DFT results

According to HSE06 on r2SCAN+rVV10 geometries, perovskite-type SrZrO₃ in which hafnium replaces 2 of the zirconium atoms in 8 formula units (a single unstressed quasi-random cell) (remark: not checked against measurements) has an energy with respect to 0.75 SrZrO₃ + 0.25 SrHfO₃ in their perovskite phases of -0.3 meV per formula unit.